DFT results

a-In–Ga–Zn–O with cation ratio In:Ga:Zn = 1:2:1, In atom (neighbours O at 2.09, 2.12, 2.13, 2.16 and 2.34 Å; nearest metal Ga at 3.06 Å; 4.86 Å from the defect) at an O vacancy holding one H (charge 0; as H on metal; the missing O was bonded to 1 In, 1 Ga and 1 Zn; nearest metals Zn at 1.7 Å, Ga at 2.0 Å, In at 2.6 Å, Ga at 3.1 Å and Ga at 3.3 Å); LAK on r2SCAN geometries (remark: a learned potential made the glass; it may ionize in a larger cell; this form is never the stable one in HSE06); atomic s spin population ρs in the PAW sphere: 0.008 electrons; α minus β p-electron population in the atom's PAW sphere: 0.001 electrons; d-projected spin population within the atomic PAW sphere: 0.000 electrons
carbon-doped oxide (SiCOH) with one CH3 per Si (amorphous Si22C22O33H66 model), reaction Si-O + H2S → Si-SH + H-O of one molecule with one Si-O bond, for one representative 1.63 Å Si–O bond, attacked Si coordinated by 3 O and 1 C, leaving O by 2 Si, Si–O–Si angle 133°; rev-vdW-DF2 on r2SCAN+rVV10 geometries (remark: not checked against measurements; the glass is a bond-switching model); insertion energy of the intact molecule from the gas phase to a site beside the bond in the empty glass: 0.01 eV
a-In–Ga–Zn–O with cation ratio In:Ga:Zn = 1:1:4, O atom (bonded to 1 In and 3 Zn; 3.86 Å from the defect) at interstitial H (charge +1; as a hydroxyl; nearest metals Zn at 2.4 Å, Zn at 2.5 Å, Zn at 2.5 Å, Zn at 2.7 Å and In at 3.2 Å); r2SCAN (remark: such values missed their lab check; a learned potential made the glass; the sign means little, as η is near 1); NQCC C_Q for ¹⁷O: -1.00 MHz; quadrupole asymmetry parameter η: 0.94
GaN(0001) with H2O adsorbed on a quarter of the first-layer Ga atoms and OH on all the others, C atom (in C5H16NSi, which has no bond to the surface; bonded to 3 H and Si; C-Si 1.85 Å; one of 2 alike) of reacted SiMe3(NMe2) (turned into C5H16NSi (with H from the slab, with no bond to the surface)), surface concentration Γ = 0.95 nm⁻²; HSE06 ΔSCF on r2SCAN+rVV10 geometries (remark: not checked against measurements; the slab has an unscreened polarization field; the surface is metastable, as it has a lower form; other products may be lower); C 1s CLS (reference: C bonded to 3 H and 1 Si in gaseous TMSDMA): 0.38 eV